Calculated properties

Within PET-OMAD-S (machine-learned potential), Cu2SiSe3 in No. 36 is found to have a min. optical phonon freq. at Γ (imag. as negative) of 45.20 cm⁻¹.
HgZn4Se4Te in No. 44 was studied in PBEsol, where its incompressibility equals 59 GPa.
W2GeC in P63/mmc was studied in vdW-DF2, where its min. optical phonon freq. at Γ (imag. as negative) equals 50.40 cm⁻¹.
Within DD-r²SCANH, Hf3TiO8 in No. 215 is found to have a calculated minimum direct energy gap of 5.855 eV.